{"formula": "aminated monoclinic HfO₂(001) (bridging NH₂: 3.8 nm⁻², bridging OH: 3.8 nm⁻²)", "case": "F atom (in F5W; bonded to W, and to Hf of the surface) of reacted WF6 (split into F5H2NW (with NH2 from the slab, on Hf and O) and F (on Hf)), coverage 0.95 × 10¹⁴ cm⁻²", "xc": "r²SCAN ΔSCF on r²SCAN+rVV10 geometries", "remark": "not checked against measurements; the surface is metastable, as it has a lower form; other products may be lower", "chemical shift ΔE_b of the fluorine 1s binding energy relative to fluorine bonded to tungsten in WF₆ vapour [eV]": -4.10, "initial-state contribution to the F 1s core-level shift relative to F bonded to W in gas-phase WF₆ [eV]": -2.73, "F 1s BE shift due to final-state effects, referenced to F bound to W in WF₆ vapor [eV]": -1.37}
{"formula": "monoclinic ZrO2", "sg": "P21/c", "case": "F on O's site next to Y on Zr's site, charge 0, on the O site with 3 Zr at 2.05 to 2.16 Å, atom: F with 2 Zr at 2.13 to 2.27 Å, 1 Y at 2.24 Å and 4 O at 2.51 to 2.76 Å, part of the defect", "xc": "PBEsol ΔSCF on r²SCAN geometries", "remark": "such values missed their lab check, which had only other elements", "F 1s binding energy minus that of fluorine substituting for oxygen in charge state +1 [eV]": -0.22}
{"formula": "bare W(110)", "case": "F atom (bonded to W, and to W of the surface; one of 3 alike) of intact adsorbed WF6, coverage 0.88 per nm²", "xc": "PBEsol ΔSCF on r²SCAN+rVV10 geometries", "remark": "not checked against measurements; at best metastable, as a reacted form is lower", "F 1s binding energy shift relative to F bonded to W in gas-phase WF₆ (work function of the adsorbate-free surface added) [eV]": -3.45}
{"formula": "Cu(111) (clean surface)", "case": "F atom (bonded to S; F-S 1.57 Å; one of 2 alike) of intact adsorbed SF4, coverage 1.14 × 10¹⁴ cm⁻²", "xc": "RPBE ΔSCF on r²SCAN+rVV10 geometries", "remark": "not checked against measurements", "E_B(F 1s) plus adsorbate-free surface work function, minus E_B of F bonded to S in gaseous SF₄ (F–S 1.56 Å) [eV]": -3.80}
{"formula": "uncovered, distorted (100) face of TaN in its cubic phase", "case": "F atom (bonded to Ta of the surface) of reacted CH3F (split into CH3 (on Ta) and F (on Ta)), coverage 0.65 × 10¹⁴ cm⁻²", "xc": "r²SCAN ΔSCF on r²SCAN+rVV10 geometries", "remark": "not checked against measurements; the thin slab distorts; the surface is metastable, as it has a lower form; the slab is probably too thin, so it may be 0.4 eV off; other products may be lower", "F 1s binding energy shift relative to F bonded to C in gas-phase CH₃F (work function of the adsorbate-free surface added) [eV]": -5.24, "F 1s BE shift, initial-state part (adsorbate-free surface WF added, reference: F bonded to C in gas-phase CH₃F) [eV]": -1.39, "F 1s BE shift due to final-state effects, referenced to F bound to C in CH₃F vapor (WF of the adsorbate-free surface added to the BE) [eV]": -3.85}
{"formula": "Ta(110) (clean surface)", "case": "F atom (in C4F2; bonded to C; F-C 1.35 Å) of reacted hexafluorobutadiene (split into 4 × F (on Ta) and C4F2 (on Ta)), coverage 0.81 × 10¹⁴ cm⁻²", "xc": "RPBE ΔSCF on r²SCAN+rVV10 geometries", "remark": "not checked against measurements; other products may be lower", "E_B(F 1s) plus adsorbate-free surface work function, minus E_B of F bonded to C in gaseous C₄F₆ (F–C 1.35 Å) [eV]": -2.95}
{"formula": "clean C54-TiSi₂(001)", "case": "F atom (bonded to C, and to Ti of the surface) of intact adsorbed octafluorocyclobutane, coverage 0.64 × 10¹⁴ cm⁻²", "xc": "r²SCAN ΔSCF on r²SCAN+rVV10 geometries", "remark": "not checked against measurements; the thin slab distorts; the surface is metastable, as it has a lower form; at best metastable, as a reacted form is lower", "F 1s binding energy shift relative to F bonded to C in gas-phase C₄F₈ (work function of the adsorbate-free surface added) [eV]": -2.16, "F 1s BE shift, initial-state part (adsorbate-free surface WF added, reference: F bonded to C in gas-phase C₄F₈) [eV]": 0.91, "F 1s BE shift due to final-state effects, referenced to F bound to C in C₄F₈ vapor (WF of the adsorbate-free surface added to the BE) [eV]": -3.07}
{"formula": "OH-terminated anatase TiO₂(001) (4.7 terminal OH nm⁻²)", "case": "F atom (bonded to 2 Ti of the surface) of reacted NF3 (split into NO (with O from the slab, with no bond to the surface) and 3 × F (on Ti)), coverage 0.78 × 10¹⁴ cm⁻²", "xc": "PBEsol ΔSCF on r²SCAN+rVV10 geometries", "remark": "not checked against measurements; the real surface's full reconstruction is left out; other products may be lower", "chemical shift ΔE_b of the fluorine 1s binding energy relative to fluorine bonded to nitrogen in NF₃ vapour [eV]": -4.39}
{"formula": "Si(100)-2×1 surface saturated with H–Si–Si–NH₂ dimers, all oriented the same way within a row", "case": "F atom (in F4S, which has no bond to the surface; bonded to S; accepting an H bond from N; one of 2 alike) of reacted SF6 (split into F4S (with no bond to the surface) and 2 × F (on Si)), coverage 0.85 × 10¹⁴ cm⁻²", "xc": "PBEsol ΔSCF on r²SCAN+rVV10 geometries", "remark": "not checked against measurements; other products may be lower", "chemical shift ΔE_b of the fluorine 1s binding energy relative to fluorine bonded to sulfur in SF₆ vapour [eV]": -4.51}
{"formula": "bare, unpassivated (101̄0) AlN", "case": "F atom (bonded to Al of the surface) of reacted hexafluoroacetylacetone (enol) (split into C5H2F5O2 (on Al and N) and F (on Al)), coverage 1.08 × 10¹⁴ cm⁻²", "xc": "PBEsol ΔSCF on r²SCAN+rVV10 geometries", "remark": "not checked against measurements; other products may be lower", "core-level F 1s binding-energy shift (relative to F bonded to C in gaseous Hhfac, F-C 1.35 Å) [eV]": -5.60}
{"formula": "bare, unpassivated (110) NiAl", "case": "F atom (bonded to Ta; one of 3 alike) of intact adsorbed TaF5, coverage 1.08 × 10¹⁴ cm⁻²", "xc": "r²SCAN ΔSCF on r²SCAN+rVV10 geometries", "remark": "not checked against measurements", "ΔE_B(F 1s) + Φ(adsorbate-free surface), relative to the average over 5 F bonded to Ta in gaseous TaF₅ [eV]": -3.38, "initial-state part of the F 1s shift (relative to F bonded to Ta in gaseous TaF5, a mean over 5 such atoms, after adding the adsorbate-free surface's work function) [eV]": -0.66, "final-state (screening) part of the F 1s shift (relative to F bonded to Ta in gaseous TaF5, a mean over 5 such atoms, after adding the adsorbate-free surface's work function) [eV]": -2.72}